First-principles data

V_O–2H complex near the a-Al2O3/bixbyite In2O3(001) interface, distance from interface 1 into the amorphous Al2O3: 0.1 Å by HISS (remark: one site in one model; one charge is only metastable; the passivant doesn't stay bonded at the defect; the defect moves or rebonds away from this site; includes a wider rearrangement of the stack; an unsure charge correction; the same calculation in HSE06 missed its lab check) -> ε(+4/+3) above E_V of bixbyite In2O3 4.19 eV